Q: What does DFT-r2SCAN give for C1 F1 K3 O3 (space group No. 167)?
A: The compression modulus is 35 GPa.

Q: What does DFT-r2SCAN give for Y$_3$Pd$_7$ intermetallic (space group No. 12)?
A: The compression modulus is 122 GPa.